Computed values

Q: What does r²SCAN give for an In atom (bonded to 5 O; 3.67 Å from the defect) at interstitial H (charge -1; as H on metal; nearest metals In at 1.9 Å, In at 2.0 Å, In at 3.6 Å, In at 3.7 Å and In at 3.7 Å) in a-InGaZnO4 at a low density of 5.53 g/cm³ (remark: not checked against measurements; a learned potential made the glass; usually not the lowest form at this charge; without the cell's charged background, about 0.2 eV higher per unit of positive charge; with the core hole its sign may differ)?
A: The ΔE_B(In 1s, initial state) with respect to the pristine-film In average is -0.34 eV and the initial-state indium 1s core-electron binding energy minus that of the same atom without the defect is 0.00 eV.